| compound | space group | case | method | remark | result |
|---|---|---|---|---|---|
| the gas-phase reaction Hf(CH3)2Cp2 + SiH3NHSiH3 → Hf(N(SiH3)2)(CH3)Cp2 + CH4 | - | second reactant: a molecular model of an imide bridge; surface modeled: silicon nitride | PBE0-D3(BJ)//ωB97X-D3(BJ) | not checked against measurements | heat of reaction ΔH at 298 K -122.2 kJ/mol |
| F⁻-induced Si–N bond scission in Si(OH)$_3$-NHSiH$_3$ (a cluster representing silicon nitride) in water | - | no further explicit waters, etchant at 1 mol/L, associative path | ωB97M-V/C-PCM//B3LYP-D4 | this method missed its lab check; with so few waters the separated reactants lie too high, so the etchant seems too reactive | Gibbs free energy of the reactant complex relative to the separated reactants at 25 °C -35.6 kJ/mol; G(TS1) − G(separated reactants) for Si–F formation at 25 °C -16.5 kJ/mol; Gibbs free energy of the intermediate (adduct) relative to the separated reactants at 25 °C -42.7 kJ/mol; free energy of the second transition state (Si–N bond breaking and hydrogen transfer) with respect to the isolated reactants at 25 °C 29.8 kJ/mol; ΔG(separated reactants → product complex) at 25 °C -35.5 kJ/mol |
| β-Ga$_2$O$_3$ | - | carbon interstitial, charge +3, spin 1/2, about Cs symmetry, nucleus: Ga with 6 O at 1.91 to 2.11 Å, 4.84 Å from the atom with the most spin, mean of 2 alike | hybrid DFT (HSE06) | this charge is never the stable one; the isotropic part lacks core polarization | isotropic hf interaction constant a of ⁶⁹Ga 15.6 MHz; dipolar hyperfine coupling T(⁶⁹Ga) (A∥ = A$_{iso}$ + 2T) 0.73 MHz |
| OH-terminated amorphous Al$_2$O$_3$ (7.2 OH nm⁻²) | - | Mo(C6H6)2 adsorbed on a full inhibitor layer of aniline (bound by aniline + OH* → C6H6N* + H2O; 4.5 per nm²), less one molecule per cell,, 1.11 nm² slab cell, gas phase at 10 Pa | transition-state theory on rev-vdW-DF2//r2SCAN+rVV10 | not checked against measurements; a structure isn't fully relaxed; one patch of a glass that a learned potential made; the slab has a lower form; with estimated vibrations | log10(equilibrium coverage) of the molecularly adsorbed species at 250 °C, as a fraction of sites and with reactions neglected -7.8 |
| amorphous indium gallium oxide with an atomic In:Ga ratio of 3:1 | - | O atom (bonded to 2 In and 1 Ga; 3.94 Å from the defect) at an O vacancy (charge 0; the missing O was bonded to 1 In and 2 Ga; nearest metals Ga at 2.0 Å, In at 2.0 Å, Ga at 2.7 Å, Ga at 3.2 Å and In at 3.5 Å) | DFT (r2SCAN) | such values missed their lab check; a learned potential made the glass | ¹⁷O quadrupole coupling constant (C_Q) 5.73 MHz; electric field gradient asymmetry parameter 0.31 |
| gaseous MnI3 | - | name: manganese triiodide | binary-encounter-Bethe (BEB) theory on Hartree-Fock orbitals with an ωB97M-V threshold | not checked against measurements; its ionization threshold is unsure; Hartree-Fock's electronic state may differ from DFT's; spin-contaminated | Maxwellian electron-impact ionization rate coefficient at T$_e$ = 2 eV 8.7e-16 m³/s; Maxwellian electron-impact ionization rate coefficient at T$_e$ = 3 eV 6.5e-15 m³/s; Maxwellian electron-impact ionization rate coefficient at T$_e$ = 5 eV 3.7e-14 m³/s; Maxwellian electron-impact ionization rate coefficient at T$_e$ = 10 eV 1.6e-13 m³/s |
| TiFe | Pm-3m | r2SCAN structure | LAK | - | product of bulk resistivity and electron mean free path, ρ₀λ, for constant mean free path 24.9 ×10⁻¹⁶ Ω m² |
| vacant O site in amorphous In–Zn oxide (In:Zn = 1:5) | - | mean of the samples | HSE06 + transition-state theory with r2SCAN prefactors | a learned potential made the glass; not checked against measurements | E$_a$(D) of the defect (q = +2, 100–400 °C) 1.28 eV |
| bixbyite In$_2$O$_3$ | - | defect pair of a nitrogen-on-oxygen substitution and an indium vacancy defect, C1-symmetric defect with net charge +4 | PBEsol at r2SCAN's lattice | further local modes may be missing | interatomic distance d_N–O from the defect N, averaged over 2 adjacent O atoms 1.239 angstrom |
| Co substituting for Si at the coincidence interface of Si-terminated CoSi2(111) with N-terminated wurtzite AlN(000-1) | - | most stable site, one antisite atom per 1.10 nm², matched at 9:13 surface cells, rotated by 13.9°, AlN strained by 0.7% and 0.7% | DFT (r2SCAN) | an idealized interface, with no sites tried inside the AlN | minimum Co-Si separation at the Co antisite 2.27 angstrom; d$_{min}$(Co-Co) from the antisite atom 2.51 angstrom; Co-antisite Bader charge -0.15 e; Co-antisite magnetic moment (Hirshfeld) 0.13 μ_B; volume of the Voronoi cell centred on the Co antisite atom 11.7 Å3 |
| interstitial metal atom, Ni, in a-SiN:H with hydrogen concentration of 20 at.% | - | q = +3, E$_F$ = E$_g$/2 above the VBM, average of the lowest-energy sites of all cells | HSE06 on r2SCAN geometries | not checked against measurements; the glass is a bond-switching model; charge or spin leaves the guest in some cells; the guest binds to a flaw of the glass in some cells | E$_{sol}$ (ref. free Ni atom) 1.62 eV |
| gas-phase unimolecular decomposition of the ZnF$_2$ cation to ZnF + F⁺ | - | - | ωB97M-V//ωB97X-D3(BJ) | not checked against measurements | energy of dissociation at 0 K 8.90 eV |